{"formula": "monoclinic hafnium dioxide", "sg": "P21/c", "case": "nearest-neighbor Sn_Hf–N_i pair", "xc": "r²SCAN", "remark": "N_i(-3) can rearrange into a lower defect; the host may rearrange around N_i(-3); N_i can rearrange into a lower defect", "binding energy ((Sn_Hf-N_i)[3−] formed from Sn_Hf[0] + N_i[3−], energy cost of separating the pair) [eV]": 0.15}